DFT results

A substitutional scandium impurity at the zirconium site in monoclinic zirconia (charge +1, spin 1, about C1 symmetry, nucleus: Sc with 7 O at 2.10 to 2.22 Å, part of the defect, 2.16 Å from the atom with the most spin) was studied in HSE06 hybrid DFT (remark: transition-metal guests' couplings missed their lab check; a lower, rearranged state exists), where its a_iso(⁴⁵Sc) equals -11.9 MHz and its (A∥ − a_iso)/2 for the ⁴⁵Sc nucleus equals 0.54 MHz.

A substitutional scandium impurity at the hafnium site adjacent to the oxygen vacancy in monoclinic hafnium oxide (P21/c) (charge 0, spin 1/2, on the O site with 3 Hf at a mean 2.08 Å, about C1 symmetry, nucleus: Sc with 6 O at 2.05 to 2.23 Å, part of the defect, 4.1 Å from the atom with the most spin) was studied in PBEsol on HSE06 geometries (remark: transition-metal guests' couplings missed their lab check), where its a_iso(⁴⁵Sc) equals 56.3 MHz and its (A∥ − a_iso)/2 for the ⁴⁵Sc nucleus equals 9.34 MHz.